Computed values

monoclinic La3Cs3TeS5 (space group #8) was studied in HSE06 (remark: doubtful: it includes the strain energy of another functional's geometry), where its energy relative to the composition-weighted average of CsLaTe2 and CsLaS2 in their R3m forms equals 16.72 meV/atom.